Calculated properties

gas-phase conversion of Ru(NH2)F4 to Ru(NH2)2F3 via protonolysis by NH3 with release of HF / CCSD(T)//ωB97X-D3(BJ) (remark: the same calculation in ωB97M-V missed its lab check on activation energies; its basis overbinds saddles with such heavy atoms, so the barrier is probably too low) / enthalpy of the doublet transition state relative to the separated reactants at 298 K: -47.1 kJ/mol
gas-phase conversion of VCl4 to V(SiCl3)Cl3 via silylation by Si2Cl6 with release of SiCl4 / ωB97M-V//ωB97X-D3(BJ) (remark: not checked against measurements) / enthalpy of the doublet transition state relative to the separated reactants at 298 K: 219.3 kJ/mol
gas-phase protolysis Rh(EtCp)(cod) + HI → Rh(cod)I + EtCpH, EtCpH: 1-ethylcyclopentadiene, cod: 1,5-cyclooctadiene / PBE0-D3(BJ)//ωB97X-D3(BJ) (remark: the same calculation in ωB97M-V missed its lab check on activation energies; the saddle lies below the separated products) / singlet TS enthalpy relative to isolated reactants (T = 298 K): 20.6 kJ/mol
gas-phase conversion of GaH2(CH3) to GaH3 via protonolysis by H2 with release of CH4 / CCSD(T)//ωB97X-D3(BJ) (remark: the same calculation in ωB97M-V missed its lab check on activation energies; its basis overbinds saddles with such heavy atoms, so the barrier is probably too low) / singlet TS enthalpy relative to isolated reactants (T = 298 K): 132.3 kJ/mol
gas-phase ligand exchange between GeH(CH2CH3)3 and Zn(C2H5)2 to form Ge(CH2CH3)4 and ZnH(C2H5) / PBE0-D3(BJ)//ωB97X-D3(BJ) (remark: not checked against measurements) / singlet TS enthalpy relative to isolated reactants (T = 298 K): 128.5 kJ/mol
gas-phase oxidative addition Ru(cymene) + H2S → RuH(cymene)(SH), cymene: p-cymene / PW6B95-D3(BJ)//ωB97X-D3(BJ) (ωB97X-V for some structures) (remark: the same calculation in ωB97M-V missed its lab check on activation energies; spin-contaminated) / singlet TS enthalpy relative to isolated reactants (T = 298 K): -56.6 kJ/mol
gas-phase conversion of Al(CH3)2I to Al(CH3)I2 via protonolysis by HI with release of CH4 / PW6B95-D3(BJ)//ωB97X-D3(BJ) (remark: the same calculation in ωB97M-V missed its lab check on activation energies) / singlet TS enthalpy relative to isolated reactants (T = 298 K): 6.8 kJ/mol
gas-phase ligand exchange between TaH(CH3)2Cl2 and SiH4 to form TaH2(CH3)Cl2 and SiH3CH3 / PBE0-D3(BJ)//ωB97X-D3(BJ) (remark: not checked against measurements) / singlet TS enthalpy relative to isolated reactants (T = 298 K): 75.9 kJ/mol
the gas-phase reaction CoCp(CO)2 + Si(OH)(OSiH3)3 → Co(OH)(CO)2 + Si(OSiH3)3(cyclo[CHCHCHCHCH]), second reactant: a molecular model of a lone silanol; surface modeled: silica / r2SCAN-D4//ωB97X-D3(BJ) (remark: not checked against measurements; the saddle lies below the separated products; another of the model's groups binds in the highest saddle, which may lie too low) / activation enthalpy at 298 K relative to the separated reactants on the triplet surface: 193.8 kJ/mol
homogeneous gas reaction in which Rh(CH2CHCH2)(CO) oxidatively adds N2H4 to afford Rh(CH2CHCH2)(NH2)2(CO) / ωB97M-V//ωB97X-D3(BJ) (remark: this method missed its lab check on activation energies; spin-contaminated) / singlet TS enthalpy relative to isolated reactants (T = 298 K): 73.2 kJ/mol
gas-phase conversion of Ga(C2H5)2(CH3O) to Ga(C2H5)(CH3O)2 via protonolysis by CH3OH with release of C2H6 / r2SCAN-D4//ωB97X-D3(BJ) (remark: the same calculation in ωB97M-V missed its lab check on activation energies) / singlet TS enthalpy relative to isolated reactants (T = 298 K): 28.2 kJ/mol
gas-phase protolysis Pt(CH3)2CpF + HF → Pt(CH3)CpF2 + CH4 / PW6B95-D3(BJ)//ωB97X-D3(BJ) (remark: the same calculation in ωB97M-V missed its lab check on activation energies; part of the path wasn't followed, so the barrier may be higher) / singlet TS enthalpy relative to isolated reactants (T = 298 K): 153.1 kJ/mol
gas-phase protolysis Si(CH3)4 + CH3C(O)OH → Si(CH3)3(OC(CH3)(O)) + CH4 / ωB97M-V//ωB97X-D3(BJ) (remark: this method missed its lab check on activation energies) / singlet TS enthalpy relative to isolated reactants (T = 298 K): 164.2 kJ/mol
the gas-phase addition MoO2Br2 + HBr → MoO(OH)Br3 / PW6B95-D3(BJ)//ωB97X-D3(BJ) (remark: not checked against measurements; part of the path wasn't followed, so the barrier may be higher) / singlet TS enthalpy relative to isolated reactants (T = 298 K): 51.8 kJ/mol
gas-phase abstraction MoH2(EtCp)2 + H → MoH2(cyclo[C(CH2CH2)CHCHCHCH])(EtCp) + H2 / ωB97M-V//ωB97X-D3(BJ) (remark: this method missed its lab check on activation energies) / enthalpy of the doublet transition state relative to the separated reactants at 298 K: 35.4 kJ/mol
gas-phase ligand exchange between Al(CH3)2Cl and SiF4 to form Al(CH3)ClF and SiF3CH3 / PBE0-D3(BJ)//ωB97X-D3(BJ) (remark: not checked against measurements) / singlet TS enthalpy relative to isolated reactants (T = 298 K): 35.4 kJ/mol
the gas-phase protolysis Ni(CH2CHCH2)Cp + CH3CH(CH3)OH → Ni(CH3CH(CH3)O)Cp + CH3CHCH2 / r2SCAN-D4//ωB97X-D3(BJ) (remark: the same calculation in ωB97M-V missed its lab check on activation energies) / activation enthalpy at 298 K relative to the separated reactants on the triplet surface: 72.0 kJ/mol
the gas-phase protolysis TaCl2F3 + HCl → TaCl3F2 + HF / CCSD(T)//ωB97X-D3(BJ) (remark: the same calculation in ωB97M-V missed its lab check on activation energies; the saddle lies below the separated products; its basis overbinds saddles with such heavy atoms, so the barrier is probably too low) / singlet TS enthalpy relative to isolated reactants (T = 298 K): 19.5 kJ/mol
gas-phase reaction MoO2Br2 + Si(NH2)(OSiH3)3 → MoO(OSi(OSiH3)3)(NH2)Br2, second reactant: a molecular model of an amino group on oxide; surface modeled: silicon oxynitride / ωB97M-V//ωB97X-D3(BJ) (remark: not checked against measurements; another of the model's groups binds in the highest saddle, which may lie too low) / singlet TS enthalpy relative to isolated reactants (T = 298 K): 9.3 kJ/mol
the gas-phase oxygen transfer Pt(acac)2 + N2O → PtO(acac)2 + N2, acac: acetylacetonate / ωB97M-V//ωB97X-D3(BJ) (remark: this method missed its lab check on activation energies; a far lower saddle may exist) / singlet TS enthalpy relative to isolated reactants (T = 298 K): 191.5 kJ/mol
gas-phase conversion of Sn(CH3)3F to Sn(CH3)2F2 via protonolysis by HF with release of CH4 / CCSD(T)//ωB97X-D3(BJ) (remark: the same calculation in ωB97M-V missed its lab check on activation energies; its basis overbinds saddles with such heavy atoms, so the barrier is probably too low) / singlet TS enthalpy relative to isolated reactants (T = 298 K): 79.1 kJ/mol
addition reaction MoOCl4 + H2S → Mo(OH)(SH)Cl4 in the gas phase / r2SCAN-D4//ωB97X-D3(BJ) (remark: not checked against measurements) / singlet TS enthalpy relative to isolated reactants (T = 298 K): 102.3 kJ/mol
gas-phase conversion of GeH(NH2)3 to Ge(NH2)4 via protonolysis by NH3 with release of H2 / PW6B95-D3(BJ)//ωB97X-D3(BJ) (remark: the same calculation in ωB97M-V missed its lab check on activation energies) / singlet TS enthalpy relative to isolated reactants (T = 298 K): 155.8 kJ/mol
gas-phase conversion of TaH(CH3O)4 to TaH2(CH3O)3 via protonolysis by H2 with release of CH3OH / PW6B95-D3(BJ)//ωB97X-D3(BJ) (remark: the same calculation in ωB97M-V missed its lab check on activation energies; the saddle lies below the separated products) / singlet TS enthalpy relative to isolated reactants (T = 298 K): 122.3 kJ/mol